With MACE-MPA-0 (machine-learned potential), we obtain for TiAgCoAl [P4mm] (remark: without LO-TO splitting) a highest phonon wavenumber at q = 0 (without LO–TO splitting) of 291 cm⁻¹. With GGA-PBEsol, we obtain for CoAg3 [Pmm2] (+1.5% uniaxial strain along [100]) a volume of 15.3 Å³/atom.